Computed values

1. CoNi (space group #166), (10-10) slab, 4.2 Å film: DFT-PBEsol electronic DOS in a window of about ±0.2 eV centered on the Fermi energy 1.406 states/eV per atom, spin polarization near the Fermi level -77.69 %, largest atomic spin magnetic moment 1.833 μ_B
2. Fe2CoAl (space group P4/mmm), (110) surface, 5.7 Å film: DFT-PBE electronic DOS in a window of about ±0.2 eV centered on the Fermi energy 1.040 states/eV per atom, spin polarization near the Fermi level -57.41 %, largest atomic spin magnetic moment 2.521 μ_B
3. AgAuPd2Sn2 (space group #164), (10-10) slab, 16.1 Å film: DFT (LDA) (remark: doubtful: the cells may differ in a second way, such as a distortion that only some of them made, so their differences needn't come from the stated change) electronic DOS in a window of about ±0.2 eV centered on the Fermi energy 0.341 states/eV per atom
4. C2CrTa (space group #166), (10-10) slab, 3.6 Å film: PW91 electronic DOS in a window of about ±0.2 eV centered on the Fermi energy 0.527 states/eV per atom, spin polarization near the Fermi level 26.21 %, largest atomic spin magnetic moment 1.606 μ_B
5. CaCo4Si4Zr (space group #12), (010) slab, 7.6 Å film: PW91 electronic DOS in a window of about ±0.2 eV centered on the Fermi energy 0.686 states/eV per atom
6. CN2Nb2W (space group #38), (010) slab, 4.4 Å film: DFT-PBE electronic DOS in a window of about ±0.2 eV centered on the Fermi energy 0.875 states/eV per atom
7. monoclinic CuF2 (space group #14), (010) slab, 7.0 Å film: DFT-PBEsol (remark: doubtful) electronic DOS in a window of about ±0.2 eV centered on the Fermi energy 0.667 states/eV per atom
8. Al3Cu (space group #166), (010) slab, 5.6 Å film: DFT-PBEsol (remark: doubtful) electronic DOS in a window of about ±0.2 eV centered on the Fermi energy 0.380 states/eV per atom
9. Cs2TaCl6 (space group Fm-3m): DFT-r2SCAN electronic DOS in a window of about ±0.2 eV centered on the Fermi energy 1.016 states/eV per atom
10. Co5Ge2Si3 (space group #123), (101) slab, 10.8 Å film: DFT-PBEsol electronic DOS in a window of about ±0.2 eV centered on the Fermi energy 0.619 states/eV per atom, spin polarization near the Fermi level 1.46 %, largest atomic spin magnetic moment 0.612 μ_B
11. GeSiW (space group #129), (100) slab, 6.5 Å film: DFT-PBEsol electronic DOS in a window of about ±0.2 eV centered on the Fermi energy 0.724 states/eV per atom
12. Al2CuMn (space group #123): DFT-PBEsol electronic DOS in a window of about ±0.2 eV centered on the Fermi energy 0.454 states/eV per atom, average Fermi velocity 4.287 10⁵ m/s, spin polarization near the Fermi level -16.40 %, largest atomic spin magnetic moment 2.061 μ_B
13. WC-type NW, (11-20) slab, 10.0 Å film: DFT-r2SCAN electronic DOS in a window of about ±0.2 eV centered on the Fermi energy 0.415 states/eV per atom
14. C40 NbSi2 (space group #180): DFT-r2SCAN electronic DOS in a window of about ±0.2 eV centered on the Fermi energy 0.363 states/eV per atom
15. TaNiAl2 (space group I-4m2), (100) surface, 5.6 Å film: WC electronic DOS in a window of about ±0.2 eV centered on the Fermi energy 0.710 states/eV per atom
16. Si2Zr (space group #63), (001) slab, 3.7 Å film: r²SCAN+rVV10 (remark: doubtful) electronic DOS in a window of about ±0.2 eV centered on the Fermi energy 0.520 states/eV per atom
17. Ru, (10-10) slab, 9.3 Å film: DFT-r2SCAN electronic DOS in a window of about ±0.2 eV centered on the Fermi energy 1.250 states/eV per atom
18. AsPTa2 (space group #187), (11-20) slab, 5.0 Å film: r²SCAN+SOC electronic DOS in a window of about ±0.2 eV centered on the Fermi energy 0.491 states/eV per atom
19. PtRu (space group #31), (100) slab, 6.8 Å film: DFT-r2SCAN electronic DOS in a window of about ±0.2 eV centered on the Fermi energy 1.385 states/eV per atom
20. PdSi, thin (100)-oriented layer, about 11 Å thick: DFT-PBEsol electronic DOS in a window of about ±0.2 eV centered on the Fermi energy 0.401 states/eV per atom
21. MoTe2 (space group P21/m), sheet, 1 layer: r²SCAN+D3(BJ) electronic DOS in a window of about ±0.2 eV centered on the Fermi energy 0.174 states/eV per atom
22. Co2SnV (space group #225): DFT-r2SCAN electronic DOS in a window of about ±0.2 eV centered on the Fermi energy 0.796 states/eV per atom, average Fermi velocity 1.760 10⁵ m/s, spin polarization near the Fermi level 99.99 %, largest atomic spin magnetic moment 1.195 μ_B
23. HfN3NbZr (space group #44), (010) slab, 6.7 Å film: DFT-PBEsol electronic DOS in a window of about ±0.2 eV centered on the Fermi energy 0.359 states/eV per atom
24. Cs (space group P63/mmc): DFT (LDA) electronic DOS in a window of about ±0.2 eV centered on the Fermi energy 1.118 states/eV per atom, average Fermi velocity 5.338 10⁵ m/s